Computed values

Formula	Space group	System	Functional	Average outward breathing displacement of the defect's nearest neighbours [Å]	Largest displacement of a host atom [Å]
ZrTi₂N₃	#164	neutral missing Zr atom (VZr), 24-atom host supercell	DFT-PBEsol	0.041	0.086
TaSiAs	#129	neutral antisite As on the Si sublattice (AsSi), 24-atom host supercell	DFT-PBEsol	0.030	0.054
TiNbAl₆	#65	neutral antisite Nb on the Ti sublattice (NbTi), 48-atom host supercell	DFT-PBE	0.011	0.015
perovskite KMgF₃	#221	neutral missing F atom (VF), 40-atom host supercell	DFT-PBEsol	0.007	0.037
Hg₂ZnTe₃	#1	neutral missing Hg atom (VHg) (site 4 of 4), 24-atom host supercell	DFT-r2SCAN	-0.249	0.285
Ge₅Si₃	#156	neutral missing Si atom (VSi) (site 3 of 3), 32-atom host supercell	DFT-PBEsol	-0.163	0.377
ScNbB2	Pmn21	neutral B vacancy (site 2 of 2), 32-atom cell	DFT-PBE	0.226	0.230
InAl₂Sb₃	#119	neutral missing In atom (VIn), 30-atom host supercell	DFT-PBEsol	-0.467	0.496
In₂GaP₃	#44	neutral antisite In on the Ga sublattice (InGa), 30-atom host supercell	DFT-r2SCAN	0.146	0.154
polar orthorhombic ZrO₂	-	neutral missing Zr atom (VZr), 24-atom host supercell	DFT-r2SCAN	0.218	0.838
CaCuO2	P4/mmm	neutral Ca-on-Cu antisite, 32-atom cell	DFT-PBE	0.108	0.157
Ti₃CN₂	#12	neutral antisite N on the C sublattice (NC), 30-atom host supercell	DFT-PBEsol	0.011	0.021
InGa2Sb3	P3m1	neutral Ga-on-In antisite, 24-atom cell	DFT-PBE	-0.115	0.141
CsLiBr₂	#129	neutral missing Br atom (VBr) (6-fold site), 32-atom host supercell	DFT-PBE	-0.003	0.024
GaB4P5	Cm	neutral Ga-on-P antisite (site 1 of 5), 30-atom cell	DFT-PBEsol	0.137	0.147
In₂Al₃P₅	#8	neutral missing Al atom (VAl) (site 1 of 2), 30-atom host supercell	DFT-PBEsol	-0.187	0.305
In₂AsSb	#115	neutral antisite In on the Sb sublattice (InSb), 32-atom host supercell	DFT-PBE	-0.019	0.108
ZrTiSi4	F222	neutral Si vacancy (next to 9 Si, 2 Ti and 3 Zr), 36-atom cell	DFT-PBE	-0.012	0.090
TiNbSiGe	#8	neutral missing Ge atom (VGe), 32-atom host supercell	DFT-r2SCAN	-0.086	0.261
Re₂Ni₄GaAl	#12	neutral antisite Re on the Ga sublattice (ReGa), 32-atom host supercell	DFT-PBEsol	0.004	0.093
Ge₃C	#186	neutral missing Ge atom (VGe) (next to 3 C), 32-atom host supercell	DFT-PBEsol	-0.004	2.008
GaP	#166	neutral antisite Ga on the P sublattice (GaP), biaxial ε∥ = +0.75% on (0001), 28 atoms/cell	DFT-PBEsol	0.078	0.089
TaW₆Mo	#166	neutral missing Mo atom (VMo), 32-atom host supercell	DFT-r2SCAN	-0.031	0.042
Ga₃AlAs₄	#23	neutral antisite Al on the As sublattice (AlAs), biaxial ε∥ = +0.5% on (100), 32 atoms/cell	DFT-PBEsol	0.063	0.121
C15 ZrV₂	-	neutral antisite vanadium on the Zr sublattice, 24-atom host supercell	DFT-r2SCAN	-0.087	0.115
VMoN₂	#194	neutral missing Mo atom (Va_Mo), 32-atom host supercell	DFT (LDA)	0.040	0.141
CsCl-type LaHg	-	neutral missing Hg atom (VHg), 32-atom host supercell	DFT-PBE	-0.044	0.044
Tl₃AsSe₂S	#8	neutral missing As atom (VAs), 28-atom host supercell	DFT-PBE	-0.680	1.884
Cs₂ZrBr₃I₃	#160	neutral missing Cs atom (VCs) (site 2 of 2), 36-atom host supercell	DFT-r2SCAN	0.050	0.114
SnSi₂CGe₂	#156	neutral antisite Si on the Ge sublattice (SiGe) (3-fold site), 54-atom supercell, -2% in-plane biaxial strain, (0001)-oriented in the ordered crystal's frame	DFT-PBEsol	-0.028	0.028
Mo₄Se₄TeS₃	#8	neutral missing S atom (VS) (site 3 of 3), 24-atom host supercell	PBE+D3(BJ)	-0.007	0.057
FeB-type HfSi	-	neutral missing Si atom (VSi), 32-atom host supercell	DFT-PBE	-0.027	0.111